Computed values

Q: What does BEEF-vdW give for Co3Sn2S2 [R-3m]?
A: The longitudinal sound speed cl is 4.83 km s⁻¹, the transverse sound velocity vt is 2.76 km s⁻¹ and the Debye temperature is 360 K.

Q: What does HSE06 give for PrH2 [Fm-3m]?
A: The length of lattice vector a is 5.547 Å.
Experiment gives it a = 5.518 Å (β (fluorite), 300 K).